Calculated properties

1. CaGa₂P₂ (space group R3̄m): HSE06 with spin-orbit coupling where it matters, at 300 K HSE06 electron DOS mass 1.54 m_e
2. Tl₂SrTe₂ (0001) (space group R3̄m): r²SCAN+rVV10 ionization potential 3.8 eV
3. CdSbAs (space group I212121), temperature: 300: Boltzmann equation in PET-MAD, on a structure that the potential relaxed and DFT didn't wave-like tunneling fraction of κL at room temperature from the Boltzmann transport equation with a machine learning potential 3.08 %, 4ph share of the total scattering rate of heat-carrying phonons at room temperature (phonon BTE with an ML potential) 10.9 %, mean free path above which phonons carry half of the heat at room temperature (Boltzmann transport, machine-learned potential) 48.0 nm, lattice thermal conductivity along the a axis at room temperature from the Boltzmann transport equation with a machine learning interatomic potential 2.06 W/mK, MLIP-BTE κl ∥ b at room temperature 1.94 W/mK, lattice thermal conductivity along the c axis at room temperature (BTE, MLIP) 3.30 W/mK
4. Ga2GeO5 (space group Pnma): DFT-r2SCAN ΔEf -2.0 eV atom⁻¹
5. Sc₄Hf₃O₁₂ (space group P1̄): DFT-r2SCAN bulk modulus K 197 GPa
6. Ni2Cu3Zn4Ga (space group P4/mmm), (110) surface, no spin: DFT-r2SCAN surface energy per unit area 1.4 J/m^2
7. Mg4P6N12S (space group I-43m): DFT-HSE06 calculated electronic band gap 6.4 eV
8. HfSn(BO3)2 (space group R-3): DFT-HSE06 magnetic moment 0.0 Bohr magnetons per atom
9. Ca9Sn3Si4O16I8 (space group P1): DFT-HSE06 calculated electronic band gap 4.1 eV
10. PtTiO₄ (space group Cmmm): r²SCAN+U, Reuss's bound at 300 K bulk modulus at room temperature (Reuss average, r2SCAN+U) 242.7 GPa
11. LiIr₂SnSi₂ (space group P6₃/mmc): DFT-r2SCAN shear modulus 73 GPa, Young's modulus 190 GPa
12. Ca₄TlPb₃ (space group Im3̄m): r²SCAN, harmonic frequency of the lowest-lying optic mode at the Brillouin-zone centre (r²SCAN, imaginary taken as negative) 36 cm⁻¹, highest Γ-point phonon frequency without LO-TO splitting (r2SCAN) 179 cm⁻¹, minimum r2SCAN phonon frequency at cell-doubling zone-boundary points (negative if imaginary) 14 cm⁻¹, most negative vibrational frequency with the r2SCAN meta-GGA (0 if all frequencies are real) 0 cm⁻¹, highest r2SCAN phonon frequency 179 cm⁻¹, centre of gravity of the r²SCAN vibrational density of states 95 cm⁻¹